Simulation summary

1. trigonal Ag5Co4Sn3 (P3m1, no. 156): PBEsol DOS within ~0.4 eV of E_F 0.789 states/eV per atom, near-E_F spin polarization -46.11 %, largest local spin magnetic moment μ_spin 1.710 μ_B
2. orthorhombic MoNbTe8W2 (Pmm2, no. 25): PBEsol (remark: doubtful) DOS within ~0.4 eV of E_F 0.303 states/eV per atom